Computed values

Sc4Pt2AgCu in R-3m, neutral Pt vacancy, 32-atom cell, from the pure elements
functional: BEEF-vdW
remark: doubtful: it includes the strain energy of another functional's geometry
energy of formation: 3.35 eV

Co5Pd in P-3m1, (10-10) surface, 8.8 Å film
functional: r²SCAN
electronic density of states near the Fermi level (within about 0.2 eV): 0.821 states/eV per atom
DOS spin polarization near E$_F$: -65.18 %
largest atomic spin magnetic moment: 2.163 Bohr magnetons

CsAcS$_2$ in No. 166, arsenic replacing sulfur, on 1 of 14 sublattice sites
functional: PET-OMat-S (machine-learned potential)
substitution energy: 3.07 eV

Sr$_2$CoO$_2$Cl$_2$ in No. 139
functional: PBEsol+DMFT
largest persistent d-electron local moment in the paramagnet: 2.857 Bohr magnetons
max. instantaneous d moment: 2.886 Bohr magnetons